DFT results

At the GGA-PBEsol level, Al5BN6 (space group #156) shows a mean electron mass of 0.35 m_e. According to LDA, WNb2CN2 (space group #71) has a density of states within about 0.2 eV of the Fermi level of 0.472 states/eV per atom. According to PET-OMAD-S (machine-learned potential), Ba2ZrTiO6 (space group #99) (-1% (110) biaxial strain) (remark: without LO-TO splitting) has a top optical phonon of 751 cm-1. According to r2SCAN+rVV10, AlB5N3P3 (space group Amm2) has an energy of formation of -0.20 eV/atom. At the PBE+U level, Ba3VRh2O9 (space group #194) shows a net moment of 0.06 μB/atom. At the GGA-PBEsol level, AlGaMgO4 (space group #160) shows an energy of formation of -2.48 eV/atom. According to GGA-PBEsol, GeSnO3 (space group #221) has a volume of 13.2 Å³/atom. At the PBE+D3(BJ) level, TaW2ReS8 (space group #187) shows a calculated band gap of 0.00 eV. According to PBE0@PBE, CdPtF6 (space group #166) has a calculated smallest direct gap of 5.514 eV. At the r²SCAN level, Sn2GeSiO8 (space group #1) shows a mean electron mass of 0.27 m_e. At the LDA level, ZnCdTe2 (space group #115) (+2.4% (001) biaxial strain) shows an energy relative to the unstrained cell of 5.419 meV/atom and a mean in-plane stress, positive in tension of 1.250 GPa. According to GGA-PBE, LaY (space group R-3m) has an energy of formation of 0.01 eV/atom.